Calculated properties

formula	system	functional	remark	result
bare Ir(111) surface	Cl atom (in ClSi; bonded to Si) of reacted SiCl2 (split into ClSi (on Ir) and Cl (on Ir)), coverage 0.98 per nm²	r2SCAN ΔSCF on r2SCAN+rVV10 geometries	its lab check passed, but had no case like this; other products may be lower	core-level Cl 2p3/2 binding energy (from the Fermi level, calibrated to one measured line) 199.10 eV
the reaction CH3CH2C* → CH3CHC* + H* on Si-terminated tetragonal MoSi2(112)	-	r2SCAN+rVV10//rev-vdW-DF2	the same calculation in rev-vdW-DF2 missed its lab check	activation barrier from the adsorbed reactant 1.22 eV
Si in place of one Ru atom 0.8 Å below the stepped Ru(10-15) surface	-	BEEF-vdW on rescaled rev-vdW-DF2 geometries	the same calculation in rev-vdW-DF2 missed its lab check on pure metals	substitution energy (Si taken from solid Si, Ru returned to solid Ru) -1.49 eV; segregation energy (from the like site 3.9 Å deep, negative if this site is favored) -1.03 eV
(0001) face of beta-Si3N4 carrying 6.0 NH2 sites and 6.0 NH sites per nm²	band of the rock of CH3 bonded to N (the 4th highest in wavenumber of 4 such; one mode per cell) at the reacting site after the step N-H* + SiMe3(NMe2) → N-SiMe2(NMe2)* + CH4, 1.5 nm² cell	rev-vdW-DF2	not checked against measurements; the product may have lower forms	infrared intensity (per cell, field normal to the surface) 0.2 km/mol
elementary step CH3CH(CH3)CH(CH3)CH3* → CH3CH(CH3)C(CH3)CH3* + H* on the Ru/Si-terminated (110) surface of RuSi in the CsCl structure type	-	RPBE//rev-vdW-DF2	the barrier may be too low, as DFT didn't follow the whole path; the reactant is unbound in this method, so this means little	activation barrier from the adsorbed reactant 1.85 eV
first transition state in the aqueous cleavage of the Si-N bond of Si(OH)3-NH2 (a cluster model of silicon nitride) by acid hydrolysis with H3O⁺	no further explicit waters, etchant at 1 mol/L, associative path; at this point: Si-O forms	ωB97M-V/SMD//B3LYP-D4	-	Si-N Wiberg bond order (bond to the leaving group) 0.53; intrinsic atomic orbital charge on the central Si 1.94 e; intrinsic atomic orbital charge on the leaving N -0.79 e; Si-O Wiberg bond order (forming bond) 0.11
monoclinic HfO2	substitutional vanadium impurity at the hafnium site, net spin 1 μB at charge +2 and 0 μB at charge +1	HSE06	the same atoms are lower as another defect; from an extrapolated curve; such values missed their lab check	relaxation energy (charge +2, from the geometry of charge +1) 1.02 eV; Huang Rhys factor (charge +2, from the geometry of charge +1) 30
a 4-atom Au cluster on Cu(111)	lowest form found, unreacted with the surface	r2SCAN+rVV10	this method missed its lab check; a larger cell may hold a lower, longer shape	binding energy per atom against isolated adatoms (positive if bound) 0.14 eV; energy to detach one atom as an isolated adatom 0.17 eV; energy per atom relative to the bulk metal 0.22 eV; binding energy per atom against free atoms (positive if bound) 3.60 eV; energy to split into adsorbed clusters of 2 and 2 atoms 0.42 eV